DFT results

[CCSD(T)//ωB97X-D3(BJ)] the gas-phase dissociative ionization e⁻ + EtOH → C2H5 + OH⁺ + 2 e⁻, parent molecule: ethanol: thermochemical threshold energy at 0 K = 16.88 eV